First-principles data

Calculations on YV2Ga2 (I4/mmm, tetragonal) (at 15 GPa) with DFT-LDA yield a density of states within about 0.2 eV of the Fermi energy of 0.915 states/eV per atom.
With HSE06 hybrid DFT, we obtain for NaLiZrSe3 (C2/m) (+1.6% biaxial strain in the (001) plane) a longest Se bond length in the first coordination shell of 3.000 Å and a strain component in the direction normal to (001) of -0.942 %.
With DFT (PBEsol), we obtain for InGa2AlSb4 (P3m1, trigonal) a single-crystal elastic constant C44 of 21.03 GPa, a Poisson's ratio (Hill) of 0.276, a hardness (Vickers, empirical estimate) of 3.845 GPa, a polycrystalline longitudinal sound velocity of 3.945 km/s, a polycrystalline transverse sound velocity of 2.195 km/s and a Debye temperature from elastic constants of 233.8 K.
With DFT (PBEsol), we obtain for Ta2SiB (P6_3/mmc, hexagonal) a density of states within about 0.2 eV of the Fermi energy of 0.438 states/eV per atom.
With HSE06 hybrid DFT, we obtain for Ir2RhCu (I-4m2, tetragonal) a density of states within about 0.2 eV of the Fermi energy of 0.709 states/eV per atom and a mean Fermi speed of 5.024 10⁵ m/s.
Calculations on Li3PTeSe3 (Cm, monoclinic) (-0.75% (100) biaxial strain) with r2SCAN meta-GGA yield a volume of 24.3 Å3/atom.
Calculations on HfScSi (Ima2) with r2SCAN meta-GGA yield a volume of 19.2 Å3/atom.
With v2-sregTM, we obtain for NiCu2 (P-62m, hexagonal) a density of states within about 0.2 eV of the Fermi energy of 0.616 states/eV per atom.
Calculations on Rh2O3(II)-type gallia ([001] axis strained by +2%, remaining dimensions unchanged) with r2SCAN meta-GGA yield an elastic strain energy of 4.334 meV per atom and a uniaxial stress σ (positive in tension) of 7.126 GPa.
Calculations on RuCuAl (P4/nmm, tetragonal) with HSE06 hybrid DFT yield a theoretical band gap Eg of 0.00 eV.
Calculations on CsSnGaF6 (P1, triclinic) (under uniaxial strain of -1.2% in the [001] direction) with r2SCAN meta-GGA (remark: doubtful) yield a volume of 18.1 Å3/atom.
With MACE-MPA-0 (machine-learned potential), we obtain for SnGe6C (P3m1, trigonal) (remark: without LO-TO splitting) an ω_max(Γ) of 435 1/cm.